Calculated properties

When Ba2 Ge1 N1 (P2$_1$/c, monoclinic) is calculated with r²SCAN+rVV10, the cell volume per atom is 29 Å^3/atom.